Computed values

Within PBEsol, ordered In0.5Ga1.5O3 (Cm) is found to have an elastic Debye temperature of 426.8 K.